Simulation summary

| Compound | Space group | Case | Method | Remark | Result |
|---|---|---|---|---|---|
| delafossite CuInO2 | R-3m | In on Cu's site | r2SCAN with HSE06 band edges | further charges may be stable | ZPL for capture of a valence-band hole (initial charge state 0) 1.18 eV; reorganisation energy λ for hole capture by a centre of charge 0 0.21 eV; avg. phonon energy (h⁺ capture at q = 0) 50 meV; classical activation energy for non-radiative capture of a hole by the defect with charge 0 1.12 eV; peak emission energy E_em for hole capture at charge 0 (if radiative) 0.97 eV; PL band width W(300 K) for hole capture by the 0 state 0.28 eV |
| chalcopyrite AgInSe2 | - | Se-on-In antisite | r2SCAN+rVV10 with HSE06 band edges | - | zero-phonon line (ZPL) for electron capture at q = +1 0.55 eV; relaxation energy E_rel (electron capture, initial charge +1) 0.74 eV; average phonon energy ⟨ħω⟩ for electron trapping at a defect of charge +1 16 meV; HR factor S, lower limit (e⁻ capture, charge state +1) 47.1; classical electron capture barrier for charge state +1 0.01 eV |
| Mg2GeO4 | Imma, no. 74 | O vacancy, on the 8i (0.22, 0.25, 0.0) site | r2SCAN with HSE06 band edges | - | ZPL for capture of a valence-band hole (initial charge state +1) 3.08 eV; reorganisation energy λ for hole capture by a centre of charge +1 1.39 eV; avg. phonon energy (h⁺ capture at q = +1) 58 meV; lower bound to the Huang-Rhys S factor for hole capture at a centre in charge state +1 24.1; classical activation energy for non-radiative capture of a hole by the defect with charge +1 0.51 eV; peak emission energy E_em for hole capture at charge +1 (if radiative) 1.68 eV |
| delafossite CuGaO2 | R-3m | interstitial O | r2SCAN with HSE06 band edges | - | zero-phonon line (ZPL) for electron capture at q = +1 1.67 eV; relaxation energy E_rel (electron capture, initial charge +1) 0.21 eV; vertical emission energy for radiative electron capture by the +1 state 1.46 eV; 300 K emission peak width (FWHM) for capture of a CBM electron by the +1 charge state 0.25 eV |
| monoclinic HfMo2O8 | C2/c, no. 15 | Cl substitutional on O, Wyck. 8f, x/a = 0.13, y/b = 0.46, z/c = 0.66 | r2SCAN with HSE06 band edges | further charges may be stable | ZPL for capture of a valence-band hole (initial charge state 0) 2.87 eV; reorganisation energy λ for hole capture by a centre of charge 0 0.72 eV; avg. phonon energy (h⁺ capture at q = 0) 68 meV; classical activation energy for non-radiative capture of a hole by the defect with charge 0 1.61 eV; peak emission energy E_em for hole capture at charge 0 (if radiative) 2.15 eV; PL band width W(300 K) for hole capture by the 0 state 0.56 eV |
| Hg2ZnTe3 | Cc, no. 9 | Fe substitutional on Zn | r2SCAN+rVV10 with HSE06 band edges | - | zero-phonon line (ZPL) for electron capture at q = +1 0.40 eV; relaxation energy E_rel (electron capture, initial charge +1) 0.10 eV; vertical emission energy for radiative electron capture by the +1 state 0.29 eV; 300 K emission peak width (FWHM) for capture of a CBM electron by the +1 charge state 0.17 eV |
| Be2Ge2As3P | C2, no. 5 | P vacancy | r2SCAN with HSE06 band edges | further charges may be stable | ZPL for capture of a valence-band hole (initial charge state -1) 0.69 eV; reorganisation energy λ for hole capture by a centre of charge -1 0.18 eV; avg. phonon energy (h⁺ capture at q = -1) 26 meV; lower bound to the Huang-Rhys S factor for hole capture at a centre in charge state -1 7.0; classical activation energy for non-radiative capture of a hole by the defect with charge -1 0.35 eV; peak emission energy E_em for hole capture at charge -1 (if radiative) 0.51 eV |
| α-GeSe | Pnma | Ga on Ge's site | r2SCAN+rVV10 with HSE06 band edges | - | zero-phonon line (ZPL) for electron capture at q = 0 0.94 eV; relaxation energy E_rel (electron capture, initial charge 0) 0.32 eV; average phonon energy ⟨ħω⟩ for electron trapping at a defect of charge 0 21 meV; HR factor S, lower limit (e⁻ capture, charge state 0) 15.3; classical electron capture barrier for charge state 0 0.29 eV; vertical emission energy for radiative electron capture by the 0 state 0.61 eV |
| SrCa2P2 | P-3m1, no. 164 | native P interstitial | r2SCAN+rVV10 with HSE06 band edges | further charges may be stable | zero-phonon line (ZPL) for electron capture at q = +1 1.17 eV; relaxation energy E_rel (electron capture, initial charge +1) 0.84 eV; average phonon energy ⟨ħω⟩ for electron trapping at a defect of charge +1 17 meV; HR factor S, lower limit (e⁻ capture, charge state +1) 49.6; classical electron capture barrier for charge state +1 0.03 eV |
| α-MoO3 | - | F substitutional on O, multiplicity 4, Wyckoff letter c, fractional position 0.09, 0.25, 0.52 | HSE06 | further charges may be stable | ZPL for capture of a valence-band hole (initial charge state 0) 2.36 eV; reorganisation energy λ for hole capture by a centre of charge 0 0.57 eV; avg. phonon energy (h⁺ capture at q = 0) 91 meV; lower bound to the Huang-Rhys S factor for hole capture at a centre in charge state 0 6.3; classical activation energy for non-radiative capture of a hole by the defect with charge 0 1.40 eV; peak emission energy E_em for hole capture at charge 0 (if radiative) 1.79 eV |
| Rb2Zn2AsP | P-6m2, no. 187 | Al substitutional on Zn, 1f position, fractional coordinates 2/3, 1/3, 0.5 | r2SCAN+rVV10 with HSE06 band edges | - | ZPL for capture of a valence-band hole (initial charge state 0) 0.93 eV; reorganisation energy λ for hole capture by a centre of charge 0 0.44 eV; avg. phonon energy (h⁺ capture at q = 0) 25 meV; lower bound to the Huang-Rhys S factor for hole capture at a centre in charge state 0 17.1; classical activation energy for non-radiative capture of a hole by the defect with charge 0 0.14 eV; peak emission energy E_em for hole capture at charge 0 (if radiative) 0.49 eV |
| MgZn7Se8 | F-43m, no. 216 | Hf substitutional on Mg | HSE06 | further charges may be stable | ZPL for capture of a valence-band hole (initial charge state +1) 1.74 eV; reorganisation energy λ for hole capture by a centre of charge +1 0.27 eV; avg. phonon energy (h⁺ capture at q = +1) 26 meV; lower bound to the Huang-Rhys S factor for hole capture at a centre in charge state +1 10.5; classical activation energy for non-radiative capture of a hole by the defect with charge +1 1.99 eV; peak emission energy E_em for hole capture at charge +1 (if radiative) 1.47 eV |